Calculated properties

Calculations on the (001) surface of InCl (Cmcm, orthorhombic) (thickness t = 9.0 Å) with PBE yield a VBM depth below vacuum of 5.24 eV.

Calculations on a neutral Sn-on-Si antisite defect in ordered Sn0.5Ge0.25Si0.25 (R3m, rhombohedral) (28 atoms per supercell, pure elements as reference) with PBE yield a defect formation energy of -0.16 eV.

Calculations on VWSi4 (Cmmm, orthorhombic) with PBE (remark: doubtful: it includes the strain energy of another functional's geometry) yield a formation energy per atom of -0.38 eV/atom.

With LDA, we obtain for the (11-20) surface of CoAl (P-6m2, hexagonal) (thickness t = 6.8 Å) a magnetic moment per atom of 0.29 Bohr magnetons per atom.

Calculations on the (11-20) surface of theta-TaN (P-6m2) (8.8 Å film) with PBEsol yield a specific surface energy of 3.47 J/m2.

Calculations on the (11-20) surface of AsP (R3m, rhombohedral) (thickness t = 10.9 Å) with MACE-MPA-0+D3(BJ) (machine-learned potential) yield a specific surface energy of 0.77 J/m2.

With PBEsol, we obtain for Al5InSbAs4P (Cm, monoclinic) an empirical Vickers hardness estimate of 5.283 GPa, a speed of sound (longitudinal, polycrystalline) of 5.325 km s⁻¹, a transverse wave speed cT in a polycrystalline solid of 2.947 km s⁻¹ and an elastic-constant Debye temperature TD of 338.3 K.

With r2SCAN, we obtain for a substitutional Mn impurity at the Fe site in C15 HfFe2 (Fd-3m, cubic) (sublattice concentration 1/16) (remark: doubtful: it includes the strain energy of another functional's geometry) a substitution energy of 0.17 eV.